Rb₂HfBr₆ (rubidium hafnium bromide) (I4/m, tetragonal) by DFT (LDA) => mean high-frequency relative permittivity 3.573, directionally averaged long-wavelength refractive index 1.890, refractive index difference ne − no -0.002
In3AlP3As (Amm2), +2.4% biaxial strain in the (010) plane by r²SCAN+D3(BJ)-ATM (remark: doubtful) => mean high-frequency relative permittivity 9.604, directionally averaged long-wavelength refractive index 3.099
ordered Si₀.₇₅Ge₀.₂₅N (Pm, monoclinic) by DFT-r2SCAN => mean high-frequency relative permittivity 5.048, directionally averaged long-wavelength refractive index 2.247
Cl1 F3 Hg2 Tl4 (C222, orthorhombic) by DFT-PBEsol (remark: doubtful) => mean high-frequency relative permittivity 5.659, directionally averaged long-wavelength refractive index 2.379
BaSrOsH6 (F-43m) by DFT-PBEsol => mean high-frequency relative permittivity 4.552, directionally averaged long-wavelength refractive index 2.134, refractive index difference ne − no 0.000
tetragonal lanthanum vanadate (I4₁/amd, tetragonal) by DFT-r2SCAN => mean high-frequency relative permittivity 3.914, directionally averaged long-wavelength refractive index 1.978, refractive index difference ne − no 0.206
Br1 F2 I1 O2 Pb4 (Cmm2, orthorhombic) by DFT-PBEsol => mean high-frequency relative permittivity 5.766, directionally averaged long-wavelength refractive index 2.401
LiZrPtGa intermetallic (F4̄3m, cubic) by HLE16 (remark: doubtful) => mean high-frequency relative permittivity 22.24, directionally averaged long-wavelength refractive index 4.716
zinc metatitanate (ZnTiO₃) (Cmc2₁, orthorhombic), +3% uniaxial strain along [010] by r²SCAN+D3(BJ) => mean high-frequency relative permittivity 5.519, directionally averaged long-wavelength refractive index 2.349
cesium silver indium chloride double perovskite by DFT-r2SCAN => mean high-frequency relative permittivity 3.371, directionally averaged long-wavelength refractive index 1.836, refractive index difference ne − no 0.000
Mg2 O1 S1 (Cmmm, orthorhombic) by DFT (LDA) => mean high-frequency relative permittivity 3.742, directionally averaged long-wavelength refractive index 1.934
CsTlTe (cesium thallium telluride) (P3m1, trigonal) by AM05 => mean high-frequency relative permittivity 6.724, directionally averaged long-wavelength refractive index 2.593
C1 F1 O3 Y1 (P6̄2m, hexagonal) by DFT-PBEsol => mean high-frequency relative permittivity 3.317, directionally averaged long-wavelength refractive index 1.821, refractive index difference ne − no 0.124
HfTiSnO₆ (hafnium titanium tin oxide) (P312, trigonal), at 4.5 GPa by LDA+U => mean high-frequency relative permittivity 5.331, directionally averaged long-wavelength refractive index 2.309, refractive index difference ne − no -0.218
cesium auride oxide (Cs₃AuO) (P6₃/mmc, hexagonal) by DFT-PBEsol => mean high-frequency relative permittivity 4.871, directionally averaged long-wavelength refractive index 2.207
strontium hexafluorotitanate (SrTiF₆) (R3̄m, rhombohedral), -2.25% biaxial strain in the (0001) plane by DFT (LDA) => mean high-frequency relative permittivity 2.745, directionally averaged long-wavelength refractive index 1.657, refractive index difference ne − no 0.042
Li2 Se3 Si1 (Cc, monoclinic), on the lattice of Li2SiS3 by r²SCAN+D3(BJ)-ATM => mean high-frequency relative permittivity 5.134, directionally averaged long-wavelength refractive index 2.266
K2CdBr2Cl2 (C2/m) by DFT-PBEsol => mean high-frequency relative permittivity 3.113, directionally averaged long-wavelength refractive index 1.764
potassium thiogallate (KGaS₂) (I4/mcm, tetragonal) by DFT-r2SCAN => mean high-frequency relative permittivity 4.322, directionally averaged long-wavelength refractive index 2.079, refractive index difference ne − no 0.266
ordered Mg₀.₅Cd₀.₅Te (Cm, monoclinic) by DFT-PBEsol => mean high-frequency relative permittivity 6.939, directionally averaged long-wavelength refractive index 2.634
KPd₂H (potassium palladium hydride) (Fd3̄m, cubic) by DFT-PBEsol (remark: doubtful) => mean high-frequency relative permittivity 15.60, directionally averaged long-wavelength refractive index 3.950
F1 Lu1 S1 (Cmcm, orthorhombic) by r²SCAN+D4 => mean high-frequency relative permittivity 5.357, directionally averaged long-wavelength refractive index 2.314
KAl₂BiO₆ (potassium aluminum bismuth oxide) (R3, rhombohedral), at 8 GPa by DFT-r2SCAN (remark: doubtful) => mean high-frequency relative permittivity 5.290, directionally averaged long-wavelength refractive index 2.300
Mg1 Se1 Te4 Zn4 (Imm2, orthorhombic) by r²SCAN+D3(BJ) => mean high-frequency relative permittivity 6.955, directionally averaged long-wavelength refractive index 2.637
ordered Cs₁.₅Li₁.₅Bi (R3̄m, rhombohedral) by DFT (LDA) (remark: doubtful) => mean high-frequency relative permittivity 7.163, directionally averaged long-wavelength refractive index 2.676
CuBiW₂O₈ (copper bismuth tungsten oxide) (P1, triclinic), -0.5% biaxial strain in the (001) plane by DFT-PBEsol (remark: doubtful) => mean high-frequency relative permittivity 6.703, directionally averaged long-wavelength refractive index 2.589
wurtzite boron phosphide by DFT-r2SCAN => mean high-frequency relative permittivity 8.677, directionally averaged long-wavelength refractive index 2.946; vs lab value: BP (F-43m): refractive index 3; BP (zinc-blende, F-43m): electronic permittivity 8.2
Al1 Ca3 Ga2 Nb1 O14 Si2 (C2, monoclinic) by r²SCAN+D3(BJ)-ATM => mean high-frequency relative permittivity 3.289, directionally averaged long-wavelength refractive index 1.813
BaMgTe₂ (barium magnesium telluride) (Pnma, orthorhombic) by DFT-PBEsol => mean high-frequency relative permittivity 6.542, directionally averaged lattice thermal conductivity κL at 300 K 1.047 W/(m K), average lattice thermal conductivity of the isotopically pure crystal at 300 K 1.062 W/(m K), directionally averaged long-wavelength refractive index 2.558
SnPbTi2O6 (I4mm) by DFT-PBEsol => mean high-frequency relative permittivity 6.806, directionally averaged long-wavelength refractive index 2.609
Bi1 Ca2 Rb2 Sb1 (P4mm, tetragonal), +1.5% uniaxial strain along [100] by DFT-PBEsol (remark: doubtful) => mean high-frequency relative permittivity 6.643, directionally averaged long-wavelength refractive index 2.577
Ca₂HgZnTe₄ (calcium mercury zinc telluride) (R3m, rhombohedral) by r²SCAN+D4 (remark: doubtful) => mean high-frequency relative permittivity 6.582, directionally averaged long-wavelength refractive index 2.566